Simulation summary

Within vdW-DF2, monoclinic Ga2Te2Se [Cm] (remark: doubtful: the cell and its end members may not have kept one structure) is found to have an energy of mixing from Ga2Se3 and Ga2Te3 in the C2/m structure of 17.61 meV/atom.

monoclinic Ga4Te5Se [Cm] was studied in vdW-DF2 (remark: doubtful: the cell and its end members may not have kept one structure), where its energy of mixing from Ga2Se3 and Ga2Te3 in the C2/m structure equals 13.20 meV/atom.